DFT results

| Crystal | System | Method | Remark | (0/-1) charge transition level above the Si VBM [eV] |
|---|---|---|---|---|
| near-interface dangling-bond defect on a Si atom bonded to three O atoms, in SiO2 on (001) silicon (model 3) | 3.6 Å into the amorphous SiO2 from interface 2 | HISS | one site in one model; one charge is only metastable; the same calculation in HSE06 missed its lab check | 2.27 |